Relaxed structures from a DFT study of Si on As's site at the As core of the perfect 60° dislocation in GaAs (F-43m)

They can include metastable forms and reference structures, such as a clean host or a free molecule. Learned potentials proposed many of the starting structures, and made any amorphous part.

The defect in the dipole's cell (As287Ga288Si, charge -1), relaxed in r2SCAN:
576
Lattice="18.9511 -19.7375 -0.8986 22.6495 19.7375 0.508 0 0 16.0337" pbc="T T T"
As 24.821 -0.431 -0.228
As 23.015 -3.707 0.013
Ga 18.333 -2.879 -0.001
Ga 25.32 -2.868 0.015
Ga 23.183 -6.171 0.142
As 16.098 -3.753 0.088
As 20.653 -16.861 0.21
Ga 23.044 -16.037 0.206
As 23.203 -13.564 0.236
As 25.611 -10.275 0.231
Ga 20.935 -9.455 0.223
As 20.877 -6.992 0.164
As 27.959 -6.917 0.206
Ga 16.269 -6.193 0.224
As 30.336 -3.431 0.189
Ga 16.128 -16.037 0.269
As 16.281 -13.582 0.328
Ga 25.574 -12.772 0.252
Ga 18.588 -12.744 0.266
As 18.629 -10.287 0.268
Ga 27.956 -9.439 0.27
Ga 30.299 -5.989 0.272
Ga 14.073 -9.48 0.387
As 14.014 -7.059 0.392
Ga 11.638 -3.011 0.42
As 11.125 -0.64 0.377
As 11.788 -10.289 0.513
Ga 32.875 -2.736 0.495
Ga 9.476 -6.368 0.625
As 7.162 -7.05 0.728
As 40.43 -0.437 0.665
As 33.503 -0.316 0.739
Ga 35.915 0.446 0.695
As 9.468 -3.989 0.751
As 36.463 2.868 0.839
Ga 5.174 -2.844 0.879
Ga 1.206 0.442 1.048
Ga 32.138 3.971 1.009
Ga 34.447 7.043 0.962
As 5.735 -0.444 1.073
Ga 8.158 0.413 1.067
Si 8.82 2.745 1.142
As 29.902 3.112 1.144
As 32.133 6.359 1.062
As 11.318 5.98 1.247
Ga 27.56 7.077 1.241
Ga 29.815 10.282 1.166
Ga 11.238 3.386 1.256
Ga 13.631 6.918 1.324
As 13.656 9.445 1.274
As 27.522 9.496 1.259
Ga 15.996 10.272 1.348
Ga 25.332 13.592 1.342
Ga 25.441 3.745 1.413
As 18.4 6.152 1.407
As 25.312 6.19 1.353
Ga 20.704 6.982 1.403
As 20.666 9.445 1.377
Ga 22.97 10.283 1.352
As 23.027 12.739 1.382
As 16.063 12.762 1.354
Ga 18.422 13.558 1.398
As 25.507 16.042 1.422
As 14.434 -0.543 1.542
As 16.246 2.835 1.462
As 23.207 2.862 1.504
Ga 18.545 3.684 1.491
As 18.621 16.022 1.459
Ga 20.998 16.866 1.467
Ga 16.662 0.386 1.666
Ga 23.615 0.423 1.732
As 21.36 -0.44 1.75
As 28.272 -0.354 1.774
As 19.519 -3.717 2.025
Ga 21.793 -2.88 1.987
As 26.603 -3.654 2.064
Ga 14.927 -2.923 2.073
Ga 28.948 -2.768 2.122
Ga 30.267 0.907 2.073
Ga 19.544 -16.026 2.222
Ga 22.052 -12.74 2.238
As 22.099 -10.271 2.229
Ga 24.429 -9.454 2.224
As 17.423 -7.014 2.228
As 24.39 -6.975 2.162
Ga 19.701 -6.171 2.159
Ga 26.717 -6.135 2.186
As 17.204 -16.884 2.26
As 19.718 -13.566 2.263
Ga 15.187 -12.73 2.346
As 29.119 -10.318 2.293
Ga 17.489 -9.46 2.276
As 31.475 -6.884 2.307
As 15.203 -10.296 2.376
Ga 12.871 -6.262 2.413
As 12.747 -3.852 2.4
Ga 10.642 -9.521 2.541
Ga 33.852 -6.121 2.453
As 34.014 -3.635 2.506
As 10.616 -7.125 2.6
Ga 36.451 -2.861 2.57
As 36.971 -0.431 2.688
Ga 39.356 0.421 2.678
Ga 6.075 -6.204 2.757
Ga 8.464 -3.091 2.804
Ga 32.571 0.732 2.786
As 6.16 -3.776 2.856
Ga 35.465 3.789 2.863
As 35.543 6.211 2.945
As 2.278 -0.415 3.046
As 33.173 3.087 2.981
As 9.055 -0.733 3.082
Ga 4.664 0.443 3.065
As 5.218 2.865 3.112
Ga 7.701 3.602 3.08
Ga 30.997 7.117 3.09
As 30.966 9.517 3.148
Ga 28.759 3.906 3.166
As 7.762 6.109 3.17
As 28.718 6.313 3.228
Ga 10.138 6.883 3.217
As 12.661 2.71 3.286
As 24.111 9.458 3.348
Ga 12.484 10.319 3.256
Ga 26.393 10.308 3.28
As 26.426 12.742 3.329
Ga 13.132 0.25 3.421
As 26.596 2.917 3.423
Ga 14.97 3.628 3.423
As 14.872 6.119 3.35
As 21.879 6.161 3.412
Ga 17.196 6.964 3.397
Ga 24.157 7.009 3.362
As 17.176 9.444 3.361
Ga 19.504 10.264 3.381
As 19.57 12.73 3.399
Ga 21.9 13.566 3.395
Ga 24.436 16.893 3.44
As 19.761 2.859 3.52
Ga 22.033 3.705 3.492
As 22.099 16.023 3.461
As 17.894 -0.446 3.718
Ga 20.152 0.411 3.712
Ga 27.04 0.501 3.725
As 24.821 -0.431 3.78
As 23.015 -3.707 4.021
Ga 18.333 -2.879 4.007
Ga 25.319 -2.868 4.023
Ga 23.182 -6.171 4.15
As 16.098 -3.754 4.094
As 20.646 -16.861 4.221
Ga 23.032 -16.032 4.207
As 23.197 -13.561 4.245
As 25.608 -10.27 4.242
Ga 20.934 -9.454 4.23
As 20.876 -6.992 4.172
As 27.958 -6.918 4.215
Ga 16.269 -6.193 4.232
As 30.336 -3.431 4.198
Ga 16.127 -16.037 4.277
As 16.281 -13.582 4.336
Ga 25.563 -12.764 4.256
Ga 18.587 -12.743 4.274
As 18.628 -10.287 4.276
Ga 27.955 -9.44 4.276
Ga 30.299 -5.99 4.28
Ga 14.073 -9.48 4.395
As 14.014 -7.059 4.399
Ga 11.644 -3.02 4.429
As 11.134 -0.651 4.392
As 11.788 -10.29 4.522
Ga 32.875 -2.737 4.503
Ga 9.478 -6.374 4.635
As 7.163 -7.051 4.736
As 40.429 -0.437 4.673
As 33.502 -0.316 4.747
Ga 35.914 0.446 4.703
As 9.473 -3.996 4.76
As 36.463 2.868 4.847
Ga 5.176 -2.85 4.885
Ga 32.138 3.971 5.017
Ga 34.448 7.043 4.971
As 5.719 -0.438 5.077
Ga 8.155 0.337 5.064
Ga 1.204 0.441 5.054
As 8.82 2.756 5.146
As 32.133 6.359 5.07
As 29.902 3.111 5.152
Ga 27.561 7.077 5.25
Ga 29.815 10.281 5.175
Ga 11.351 3.434 5.26
As 11.312 5.996 5.251
Ga 13.643 6.916 5.33
As 13.655 9.443 5.281
As 27.522 9.496 5.267
Ga 25.442 3.745 5.421
As 18.401 6.152 5.414
As 25.312 6.19 5.362
Ga 20.705 6.983 5.411
As 20.667 9.445 5.385
Ga 15.997 10.27 5.356
Ga 22.971 10.283 5.36
As 23.028 12.739 5.39
As 16.062 12.76 5.362
Ga 18.422 13.557 5.406
Ga 25.333 13.592 5.35
As 25.506 16.042 5.429
As 14.442 -0.546 5.548
As 16.25 2.833 5.468
As 23.208 2.862 5.512
Ga 18.548 3.685 5.5
As 18.621 16.021 5.468
Ga 20.997 16.865 5.475
Ga 16.668 0.385 5.675
Ga 23.615 0.423 5.741
As 21.361 -0.439 5.758
As 28.272 -0.354 5.782
As 19.519 -3.717 6.033
Ga 21.793 -2.88 5.995
As 26.603 -3.654 6.072
Ga 14.932 -2.927 6.082
Ga 28.948 -2.768 6.13
Ga 30.266 0.907 6.082
Ga 19.541 -16.025 6.232
Ga 22.048 -12.737 6.248
As 22.097 -10.269 6.238
Ga 24.427 -9.451 6.234
As 17.423 -7.014 6.236
As 24.389 -6.973 6.171
Ga 19.701 -6.171 6.168
Ga 26.716 -6.135 6.195
As 17.201 -16.884 6.27
As 19.715 -13.566 6.272
As 29.118 -10.32 6.301
Ga 17.488 -9.46 6.285
As 31.475 -6.886 6.316
Ga 15.186 -12.73 6.355
As 15.203 -10.296 6.384
Ga 12.873 -6.266 6.423
As 12.751 -3.855 6.411
Ga 33.851 -6.122 6.462
As 34.013 -3.636 6.514
Ga 10.643 -9.524 6.55
As 10.617 -7.128 6.611
Ga 36.451 -2.862 6.578
As 36.97 -0.432 6.696
Ga 39.355 0.42 6.687
Ga 6.076 -6.204 6.764
Ga 8.466 -3.093 6.803
Ga 32.57 0.732 6.795
As 6.161 -3.775 6.864
Ga 35.465 3.789 6.872
As 33.172 3.087 6.99
As 35.543 6.21 6.953
As 9.056 -0.727 7.1
As 2.276 -0.415 7.054
Ga 4.661 0.437 7.079
As 5.21 2.865 7.114
Ga 7.666 3.614 7.144
Ga 30.997 7.116 7.098
Ga 28.76 3.906 7.174
As 7.762 6.111 7.17
As 28.718 6.313 7.236
Ga 10.142 6.883 7.236
As 30.966 9.517 7.156
As 12.666 2.702 7.312
Ga 12.485 10.317 7.265
Ga 26.393 10.309 7.288
As 26.427 12.743 7.338
Ga 13.143 0.233 7.43
As 26.596 2.917 7.431
Ga 14.983 3.631 7.429
As 14.875 6.12 7.36
As 21.88 6.161 7.42
Ga 17.2 6.964 7.405
Ga 24.158 7.009 7.37
As 17.177 9.443 7.369
As 24.112 9.458 7.357
Ga 19.505 10.264 7.389
As 19.57 12.73 7.407
Ga 21.9 13.566 7.404
Ga 24.436 16.892 7.449
As 19.764 2.858 7.529
Ga 22.035 3.705 7.501
As 22.098 16.023 7.469
As 17.897 -0.447 7.727
Ga 20.155 0.411 7.721
Ga 27.04 0.501 7.733
As 24.821 -0.43 7.788
As 23.014 -3.705 8.029
Ga 18.335 -2.88 8.016
Ga 25.32 -2.867 8.032
As 16.101 -3.756 8.104
As 20.649 -16.861 8.228
Ga 23.035 -16.029 8.224
As 25.609 -10.274 8.248
Ga 20.933 -9.453 8.24
As 20.876 -6.992 8.18
As 27.958 -6.919 8.223
Ga 16.271 -6.195 8.241
Ga 23.181 -6.168 8.158
As 30.335 -3.433 8.206
Ga 16.125 -16.037 8.286
As 16.28 -13.582 8.345
As 23.195 -13.56 8.253
Ga 25.562 -12.768 8.269
Ga 18.586 -12.743 8.284
As 18.627 -10.286 8.284
Ga 27.955 -9.442 8.287
Ga 30.299 -5.991 8.289
Ga 14.074 -9.481 8.404
As 14.015 -7.06 8.409
Ga 11.646 -3.02 8.437
As 11.14 -0.646 8.407
As 11.79 -10.292 8.53
Ga 32.874 -2.738 8.512
Ga 9.477 -6.37 8.64
As 7.163 -7.049 8.744
As 40.429 -0.437 8.682
Ga 35.914 0.445 8.712
As 9.472 -3.989 8.765
As 33.502 -0.317 8.755
Ga 5.175 -2.854 8.895
As 36.461 2.867 8.856
Ga 32.138 3.97 9.026
Ga 34.448 7.041 8.979
As 5.714 -0.439 9.09
Ga 8.145 0.329 9.085
Ga 1.205 0.441 9.065
As 32.133 6.359 9.079
As 8.826 2.743 9.157
As 29.902 3.111 9.161
Ga 29.816 10.282 9.183
Ga 11.359 3.443 9.281
As 11.314 5.999 9.266
Ga 13.648 6.918 9.342
Ga 27.561 7.078 9.258
As 13.655 9.444 9.291
As 27.523 9.497 9.276
Ga 25.443 3.746 9.429
As 18.402 6.152 9.424
As 25.312 6.19 9.37
Ga 20.707 6.983 9.42
As 20.667 9.445 9.393
Ga 15.998 10.27 9.365
Ga 22.971 10.283 9.369
As 23.028 12.739 9.398
As 16.062 12.76 9.371
Ga 18.422 13.557 9.414
Ga 25.333 13.591 9.359
As 25.506 16.042 9.438
As 16.251 2.833 9.478
As 23.209 2.862 9.521
Ga 18.55 3.685 9.508
As 18.621 16.021 9.476
Ga 20.997 16.865 9.484
As 14.446 -0.547 9.56
Ga 16.672 0.384 9.684
Ga 23.617 0.423 9.749
As 21.362 -0.439 9.767
As 28.272 -0.354 9.79
As 19.52 -3.717 10.042
Ga 21.794 -2.88 10.004
As 26.603 -3.654 10.08
Ga 14.933 -2.929 10.091
Ga 28.948 -2.768 10.139
Ga 30.267 0.907 10.09
Ga 19.542 -16.025 10.24
As 22.097 -10.269 10.246
Ga 24.427 -9.45 10.241
As 17.423 -7.015 10.246
As 24.389 -6.973 10.177
Ga 19.701 -6.172 10.177
Ga 26.717 -6.135 10.203
As 17.202 -16.884 10.276
As 19.715 -13.565 10.28
Ga 22.048 -12.737 10.261
As 29.118 -10.319 10.311
Ga 17.489 -9.461 10.294
As 31.475 -6.886 10.324
Ga 15.186 -12.731 10.364
As 15.204 -10.296 10.394
Ga 12.873 -6.265 10.431
As 12.751 -3.854 10.421
Ga 33.852 -6.122 10.471
As 34.013 -3.636 10.523
Ga 10.643 -9.523 10.557
As 10.617 -7.127 10.616
Ga 36.451 -2.862 10.587
As 36.971 -0.432 10.704
Ga 39.356 0.42 10.695
Ga 6.076 -6.205 10.773
Ga 8.464 -3.094 10.812
Ga 32.571 0.732 10.803
As 6.16 -3.775 10.875
Ga 35.465 3.789 10.881
As 33.172 3.087 10.998
As 35.543 6.21 10.962
As 9.048 -0.729 11.117
As 2.276 -0.415 11.064
Ga 4.66 0.437 11.097
As 5.21 2.865 11.127
Ga 30.997 7.117 11.106
Ga 7.666 3.614 11.158
Ga 28.76 3.906 11.183
As 7.762 6.111 11.18
As 28.718 6.313 11.245
As 30.967 9.517 11.164
As 12.667 2.703 11.326
Ga 10.142 6.883 11.255
Ga 12.485 10.317 11.276
Ga 26.393 10.309 11.296
As 26.427 12.743 11.346
Ga 13.144 0.233 11.441
As 26.596 2.917 11.44
Ga 14.984 3.632 11.44
As 14.875 6.121 11.372
As 21.88 6.162 11.429
Ga 17.201 6.964 11.414
Ga 24.158 7.009 11.378
As 17.177 9.444 11.378
As 24.112 9.458 11.365
Ga 19.505 10.264 11.398
As 19.57 12.73 11.416
Ga 21.9 13.566 11.412
As 19.764 2.859 11.537
Ga 22.036 3.705 11.509
As 22.098 16.023 11.478
Ga 24.436 16.892 11.459
As 17.898 -0.447 11.737
Ga 20.155 0.412 11.729
Ga 27.041 0.501 11.742
As 24.821 -0.43 11.797
As 23.015 -3.706 12.038
Ga 18.335 -2.88 12.024
Ga 25.32 -2.868 12.04
As 16.1 -3.755 12.114
As 20.649 -16.861 12.234
Ga 23.035 -16.032 12.242
Ga 20.934 -9.454 12.249
As 20.877 -6.992 12.189
As 27.959 -6.917 12.231
Ga 16.27 -6.194 12.25
Ga 23.183 -6.17 12.167
As 30.336 -3.431 12.214
Ga 16.128 -16.037 12.295
As 23.198 -13.56 12.262
Ga 25.564 -12.761 12.282
Ga 18.588 -12.743 12.293
As 18.629 -10.287 12.293
As 25.609 -10.268 12.253
Ga 27.955 -9.439 12.297
Ga 30.299 -5.989 12.298
As 16.281 -13.582 12.353
Ga 14.073 -9.48 12.413
As 14.014 -7.059 12.418
Ga 11.644 -3.018 12.446
As 11.139 -0.644 12.414
As 11.788 -10.29 12.539
Ga 32.875 -2.737 12.52
Ga 9.477 -6.372 12.647
As 40.43 -0.437 12.69
Ga 35.915 0.446 12.72
As 7.163 -7.05 12.753
As 9.472 -3.993 12.772
As 33.502 -0.316 12.764
Ga 5.175 -2.85 12.906
As 36.463 2.868 12.865
Ga 32.138 3.971 13.034
Ga 34.448 7.043 12.988
As 5.717 -0.437 13.103
Ga 8.153 0.337 13.107
Ga 1.206 0.442 13.076
As 32.133 6.359 13.087
As 8.821 2.753 13.166
As 29.902 3.112 13.17
Ga 29.815 10.282 13.191
Ga 11.354 3.436 13.299
As 11.312 5.998 13.28
Ga 27.561 7.077 13.267
As 13.655 9.444 13.301
As 27.522 9.496 13.284
Ga 25.442 3.745 13.438
As 18.402 6.153 13.433
As 25.312 6.19 13.379
Ga 13.644 6.918 13.353
Ga 20.706 6.983 13.428
As 20.667 9.445 13.402
Ga 15.997 10.27 13.374
Ga 22.971 10.283 13.377
As 23.028 12.739 13.407
As 16.062 12.761 13.38
Ga 18.422 13.558 13.423
Ga 25.332 13.592 13.368
As 25.506 16.042 13.447
As 16.251 2.835 13.488
As 23.208 2.862 13.529
Ga 18.549 3.686 13.515
As 18.621 16.022 13.485
Ga 20.997 16.865 13.493
As 14.443 -0.544 13.571
Ga 16.669 0.386 13.692
As 21.361 -0.439 13.776
As 28.272 -0.354 13.799
Ga 23.616 0.423 13.758
Ga 21.793 -2.88 14.012
As 19.519 -3.717 14.051
As 26.603 -3.653 14.089
Ga 14.93 -2.926 14.099
Ga 28.948 -2.768 14.147
Ga 30.267 0.907 14.098
Ga 19.545 -16.026 14.249
As 24.39 -6.975 14.187
Ga 19.701 -6.171 14.185
Ga 26.717 -6.135 14.212
As 17.204 -16.884 14.285
As 19.718 -13.566 14.289
Ga 22.052 -12.739 14.27
As 22.099 -10.27 14.255
As 29.12 -10.316 14.318
Ga 17.489 -9.461 14.302
Ga 24.43 -9.453 14.251
As 17.423 -7.014 14.254
As 31.476 -6.883 14.333
Ga 15.187 -12.73 14.372
As 15.204 -10.296 14.402
Ga 12.871 -6.262 14.44
As 12.748 -3.851 14.43
Ga 33.852 -6.12 14.479
As 34.014 -3.635 14.531
Ga 10.642 -9.52 14.566
As 10.615 -7.124 14.626
Ga 36.451 -2.861 14.596
As 36.971 -0.431 14.713
Ga 39.357 0.421 14.704
Ga 6.074 -6.206 14.782
Ga 8.462 -3.1 14.817
Ga 32.571 0.732 14.812
As 6.157 -3.779 14.884
Ga 35.465 3.789 14.889
As 33.173 3.087 15.007
As 35.543 6.211 14.97
As 9.022 -0.743 15.135
As 2.28 -0.414 15.073
Ga 4.666 0.446 15.112
As 5.225 2.867 15.129
Ga 30.997 7.117 15.115
Ga 7.709 3.605 15.223
Ga 28.759 3.906 15.191
As 7.763 6.113 15.178
As 30.966 9.517 15.173
As 28.718 6.313 15.253
Ga 10.138 6.886 15.271
Ga 12.485 10.32 15.284
Ga 26.392 10.308 15.305
Ga 13.13 0.25 15.441
As 12.664 2.716 15.35
As 26.596 2.917 15.448
Ga 14.975 3.632 15.445
As 14.874 6.122 15.381
As 21.879 6.161 15.438
Ga 17.197 6.965 15.422
Ga 24.157 7.009 15.387
As 17.177 9.444 15.387
As 24.111 9.457 15.374
Ga 19.504 10.265 15.406
As 19.571 12.731 15.424
As 26.425 12.742 15.355
Ga 21.9 13.567 15.421
As 19.762 2.859 15.546
Ga 22.034 3.705 15.518
As 22.099 16.024 15.487
Ga 24.437 16.894 15.468
As 17.895 -0.446 15.746
Ga 20.152 0.412 15.738
Ga 27.04 0.501 15.751
